C2 Mg1, (110)-oriented film, about 14 Å thick, with Si for the outermost C by WC => electron affinity 3.9 eV
ordered Si0.5Ge0.125Sn0.375 [Pmm2], neutral vacant Si site (Va_Si) (site 3 of 3), 32-atom cell by vdW-DF3-opt1 => density of states within about 0.4 eV of the Fermi level 0.263 states/eV per atom